{"formula": "fcc Cu Σ3(112)[11̄0] symmetrical tilt grain boundary with Co solute", "case": "areal solute density 1/0.63 nm⁻²", "xc": "RPBE", "remark": "the same calculation in r2SCAN missed its lab check", "segregation energy at the most stable site, relative to a substitutional site in bulk Cu (negative = favorable segregation) [eV]": 0.04}
{"formula": "Zr impurity at the coincidence-matched Cu(111)/Ta(110) (bcc) heterointerface", "case": "substituting on the most compressed Cu site, one solute atom per 0.78 nm², matched at 14:10 surface cells, rotated by 10.2°, Ta strained by 3.1% and -2.7%", "xc": "r²SCAN", "remark": "not checked against measurements; an idealized interface, with no sites tried inside the Ta", "E_seg vs. substitutional solute in bulk Cu (E_seg < 0: segregation favored) [eV]": 0.04}
{"formula": "Zr segregant at the Ta-terminated Cu(111)/WC-type TaN(0001) coincidence interface", "case": "solute coverage 1 atom per 0.66 nm², 4:3 coincidence cell, 30° rotation, TaN strained -0.6% and -0.6%", "xc": "GGA-PBEsol", "remark": "not checked against measurements; an idealized interface, with no sites tried inside the TaN", "segregation energy at the most stable site, relative to a substitutional site in bulk Cu (negative = favorable segregation) [eV]": -0.19}